Calculated properties

When HgP2 (Pna21, no. 33) is calculated with DFT (PBEsol), the ΔHf is -0.01 eV atom⁻¹. When KMg4As3 (P4/mmm, no. 123) is calculated with DFT (PBEsol), the min. optical phonon freq. at Γ (imag. as negative) is 39.51 cm^-1. When NbAu6Ga (P4/mmm) is calculated with DFT (PBEsol), the crystal density is 16.40 g/cm^3, the average nearest-neighbour interatomic distance is 2.836 angstrom, the a-axis length is 4.261 angstrom, the lattice parameter c is 7.497 angstrom and the mean Au-site bond distance (CN = 12) is 2.896 angstrom. When YPt3P (P4mm, no. 99) (biaxially strained by -2% in the (001) plane) is calculated with DFT (PBEsol) (remark: without LO-TO splitting), the ω_max(Γ) is 457 cm^-1.